Computed values

hydroxylated wurtzite ZnO(0001) (5.6 bridging OH/nm²), reaction SiMe3(NMe2) → SiMe3* + NMe2* (SiMe3(NMe2) = (dimethylamino)trimethylsilane), 1.08 nm² supercell, gas pressure 10 Pa by transition-state theory on rev-vdW-DF2//r2SCAN+rVV10 (remark: this method missed its lab check on sticking probabilities; a lower path may exist; an unconfirmed saddle; includes a rearrangement of the surface; the polar slab has an unscreened field; the saddle may be that of another motion; with estimated vibrations) → activation energy for reaction out of the adsorbed state from the Arrhenius equation at 250 °C 0.52 eV, lg(k/s⁻¹) for the reaction starting from the adsorbed state, 250 °C 6.7, log10 of the one-way (forward) rate per site in s⁻¹ at 250 °C, with no reverse reaction -3.1
pristine amorphous HfO₂, reaction RuCp2 → Ru(C5H5)* + C5H5* (RuCp2 = bis(cyclopentadienyl)ruthenium), 1.19 nm² supercell, gas pressure 10 Pa by transition-state theory on rev-vdW-DF2//r2SCAN+rVV10 (remark: this method missed its lab check on sticking probabilities; an approximate top, which may be no true saddle; one patch of a glass that a learned potential made) → activation energy for reaction out of the adsorbed state from the Arrhenius equation at 250 °C 1.84 eV, lg(k/s⁻¹) for the reaction starting from the adsorbed state, 250 °C -4.8, log10 of the back-reaction rate constant in s⁻¹ at 250 °C 0.7, log10 of the one-way (forward) rate per site in s⁻¹ at 250 °C, with no reverse reaction -9.1
Si(100)-(2×1) with two Cl per dimer, one on each dimer atom, reaction Ru(PhEt)(Et-chd) → Ru(PhEt)* + Et-chd (Ru(PhEt)(Et-chd) = (1-ethyl-1,4-cyclohexadiene)(ethylbenzene)ruthenium), 1.18 nm² supercell, gas pressure 10 Pa by transition-state theory on r2SCAN+rVV10 (remark: this method missed its lab check on sticking probabilities; a lower path may exist; a spin crossing wasn't calculated; an electron probably moves on adsorption; crowded by its periodic images) → activation energy for reaction out of the adsorbed state from the Arrhenius equation at 250 °C 1.90 eV, log10(A / s⁻¹) for the reaction from the adsorbed state at 250 °C 13.9, lg(k/s⁻¹) for the reaction starting from the adsorbed state, 250 °C -4.4
clean (111) facet of Cu, reaction [C2H4S2]H* + Ru(EtCp)2 → [C2H4S2]Ru(EtCp)* + EtCpH (Ru(EtCp)2 = bis(ethylcyclopentadienyl)ruthenium) at a full inhibitor layer of 1,2-ethanedithiol (bound by ethanedithiol → C2H5S2* + ½ H2; 6.1 per nm²), 1.48 nm² supercell, gas pressure 10 Pa by transition-state theory on rev-vdW-DF2//r2SCAN+rVV10 (remark: not checked against measurements; with estimated vibrations) → activation energy for reaction out of the adsorbed state from the Arrhenius equation at 250 °C 1.46 eV, lg(k/s⁻¹) for the reaction starting from the adsorbed state, 250 °C -0.2, log10 of the back-reaction rate constant in s⁻¹ at 250 °C 1.9, −k_B d ln k_des/d(1/T) of the gaseous product at 250 °C 1.45 eV, log10[k_des(product) (s⁻¹)] at 250 °C 3.7, decadic logarithm of the reaction probability per incident molecule at 250 °C -13.3